DFT results

Within PBEsol, the (110) surface of AuAgIn (space group I4mm) (6.7 Å film) is found to have a computed band-gap energy of 0.00 eV. Within r²SCAN, a slab model of the (001) surface of SnPd$_2$Ca (~11 Å thick, indexed on the ordered crystal's axes) is found to have an electronic density of states near the Fermi level (within about 0.2 eV) of 0.372 states/eV per atom. A (100) slab of ZnCdS$_2$ (space group Pmn2$_1$) (d$_{slab}$ = 5.9 Å) was studied in HSE06, where its EA equals 3.44 eV. Within PET-OMat-S (machine-learned potential), Zn$_2$NiCo (space group Fm-3m) is found to have a polycrystalline longitudinal sound velocity of 5.304 km/s, an aggregate shear-wave velocity V$_S$ of 2.791 km/s and a Debye temperature Θ$_D$ from the average sound velocity of 406.7 K. CrMg$_3$N$_4$ (space group Pmn2$_1$) was studied in HSE06, where its computed max. energy gap near E$_F$ equals 2.909 eV and its computed energy gap between occupied and unoccupied states equals 2.909 eV. Within HSE06, the (11-20) surface of Ga2Al2P3As (space group P3m1) (3.9 Å film) is found to have an average distance from each atom to its closest neighbor of 2.304 Å, a separation of the film's two opposite outermost atomic planes of 2.562 Å and a minimum nearest-neighbour distance of 2.286 Å. A molybdenum-on-magnesium substitution in MgC$_2$ (space group P4$_2$/mnm) (site fraction 1/16) was studied in LDA (remark: doubtful: it includes the strain energy of another functional's geometry), where its substitutional energy equals 1.87 eV. Pt substituting for Pd (site 1 of 5) in MgPd14Sb (space group P4/mmm) (1 in 28) was studied in PBEsol, where its substitutional energy equals -0.09 eV. TiTlCs$_2$Br$_6$ (space group I4/mmm) was studied in PBE0, where its max. atomic spin moment m$_s$ equals 0.913 μ_B. Within PBEsol, a neutral Ir vacancy (next to 2 Ir, 8 Nb and 2 Rh) in Nb4Ir3Rh (space group Pmmm) (32-atom cell, from the pure elements) is found to have a defect formation energy of 3.42 eV. Within SOGGA, the (110) surface of Cu2HfS3 (space group C2/m) (3.6 Å film) is found to have an IP of 5.39 eV. A (110) slab of FeCaBa$_2$O$_6$ (space group Fm-3m) (d$_{slab}$ = 11.5 Å) was studied in r²SCAN, where its net magnetic moment μ equals 0.40 μ_B/atom. The (110) surface of PtAuAgZn (space group P4mm) (8.1 Å film) was studied in r²SCAN, where its average distance from each atom to its closest neighbor equals 2.646 Å, its separation of the film's two opposite outermost atomic planes equals 6.580 Å and its minimum nearest-neighbour distance equals 2.520 Å. Within HSE06, Ag$_3$Ni$_2$Co$_3$ (space group Cmmm) (remark: doubtful: the run may have ended in a false, metastable or unconverged electronic or spin state) is found to have a net magnetic moment μ of 0.90 μ_B/atom. YVN2 (space group P63/mmc) was studied in r²SCAN, where its formation energy from the elements equals -1.42 eV atom⁻¹. NiRuSrO$_6$ (space group P312) was studied in r²SCAN, where its electronic density of states near the Fermi level (within about 0.4 eV) equals 0.317 states/eV per atom, its spin polarisation near the Fermi level equals 93.46 % and its max. atomic spin moment m$_s$ equals 1.328 μ_B. Within HSEsol, HfFe2Al (space group Immm) (remark: doubtful: the run may have ended in a false, metastable or unconverged electronic or spin state) is found to have a V/N of 13.1 Å3/atom. Within HSE06, a neutral cadmium-on-tin antisite defect in ilmenite SnCdO$_3$ (space group R-3) (supercell of 40 atoms) is found to have a computed max. energy gap near E$_F$ of 1.374 eV, a computed energy gap between occupied and unoccupied states of 1.175 eV, a total magnetization of the cell of 2 μ_B and a max. atomic spin moment m$_s$ of 0.292 μ_B. In experiments on undoped SnCdO3 (ilmenite, R-3), the band gap is 3.07 eV. Mo$_2$AlTlO$_8$ (space group P-3m1) was studied in r²SCAN, where its computed band-gap energy equals 4.35 eV. Within r²SCAN, a slab model of the (010) surface of Ga$_2$Sr$_2$BaSi$_2$ (thickness ≈ 12 Å, indices referred to the ordered cell, Na substituted for the outermost Ba) is found to have an electronic density of states near the Fermi level (within about 0.2 eV) of 0.364 states/eV per atom. Rh$_3$Mg$_3$Ge (space group R-3m) was studied in vdW-DF-cx, where its electronic density of states near the Fermi level (within about 0.4 eV) equals 0.226 states/eV per atom. Within BEEF-vdW, the (001) surface of Ca4In2O (space group I41/amd) (13.7 Å film) is found to have a computed band-gap energy of 0.00 eV. The (001) surface of FeAlGe (space group P4/nmm) (16.4 Å film) was studied in HSE06, where its computed band-gap energy equals 0.00 eV. InCuSrS$_3$ (space group P2$_1$/m) was studied in HSE06, where its computed minimum direct energy gap equals 1.716 eV.